DFT results

[HSE12s] beta-CsBiS2(001) slab, film thickness 10.8 Å: calculated band gap E_g = 2.6 eV; vs experimental value: bulk CsBiS2 (β, CsSbS2 type, P21/c): band gap 1.43 eV
[TM] Ni5 Se2 Sn1 (I4/mmm), isolated sheet, 1-layer slab: calculated band gap E_g = 0.0 eV
[HISS] Sb2 Sr2 Te1(101) slab (I4/mmm), film thickness 4.2 Å: calculated band gap E_g = 1.1 eV
[GW (G₀W₀@r²SCAN)] C3 Si2 Ti1(010) slab (Imm2), film thickness 9.6 Å: calculated band gap E_g = 1.2 eV
[WC] As1 Pt1 Sb1(001) slab (P213), film thickness 15.6 Å: calculated band gap E_g = 0.0 eV
[HSE] Ba2 O7 Ta2 (C2/m): calculated band gap E_g = 5.7 eV
[HSEsol] Ru2Co (P-6m2), (11-20) surface, 4.0 Å film: calculated band gap E_g = 0.0 eV
[r²SCAN+SOC] Ca2 Ir1 Zn6 (P-3m1): calculated band gap E_g = 0.0 eV